Calculated properties

Calculations on Nb3MnGa2C2 [P3m1] with DFT (r2SCAN) yield a magnetic moment of 0.37 μB/atom.
Calculations on Y2Pt9Cu [P4/mmm] with DFT (r2SCAN) yield a per-atom electron population of the occupied Y(4d) states of 2.2, an occupied Y 4d band center relative to the Fermi level of -3.45 eV, a per-atom electron population of the occupied Pt(5d) states of 9.0, an occupied Pt 5d band center relative to the Fermi level of -3.16 eV, a per-atom electron population of the occupied Cu(3d) states of 9.8 and an occupied Cu 3d band center relative to the Fermi level of -2.02 eV.
With DFT (r2SCAN), we obtain for Nb5Mo4Zn [P4/mmm] an atomic volume of 16.6 A^3/atom.
Calculations on Ba2Mg3Ag2 [C2/m] with DFT (r2SCAN) yield an imaginary part of the dielectric constant due to interband transitions at 3 eV of 4.2 and an imaginary part of the dielectric constant due to interband transitions at 5 eV of 2.4.